Computed values

HSE06 on r2SCAN geometries predicts that Ge-doped cubic BN (F-43m) with 3.12% of the N sites substituted (2.7×10²¹ cm⁻³) (ordered neutral dopants, r2SCAN lattice parameters of the pristine host, site symmetry 3m, spin-orbit coupling neglected) (remark: not checked against measurements; another form is close in energy, and other methods may prefer it) has a computed majority-spin in-gap impurity band centroid above the valence band edge of 1.92 eV, a computed low-energy edge of the spin-majority impurity band (IB) in the forbidden gap, measured from the VB top of 1.55 eV, a computed upper edge of the majority-spin impurity band in the gap, measured from the valence band maximum of 2.26 eV, a fractional occupancy f of the majority-spin impurity band within the gap of 100 %, a percentage germanium character of the dopant-induced in-gap band in the majority spin channel of 33 % and a proportion of the impurity-induced majority-spin gap states on the germanium atom's nearest neighbours of 28 %. LAK on r2SCAN geometries gives a Zn atom (bonded to 4 O; 3.43 Å from the defect) at an O vacancy holding one H (charge -1; as H on metal; the missing O was bonded to 1 Ga and 3 Zn; nearest metals Zn at 1.6 Å, Zn at 2.2 Å, Zn at 2.2 Å, Ga at 2.3 Å and Zn at 3.3 Å) in amorphous Ga-Zn oxide (Ga:Zn = 1:5) (remark: such values missed their lab check; a learned potential made the glass; it may ionize in a larger cell; metals trap two of the electrons, and in HSE06 such forms are almost never as stable as charge +1) a ⁶⁷Zn quadrupole coupling C_Q (eQV_zz/h) of 9.7 MHz.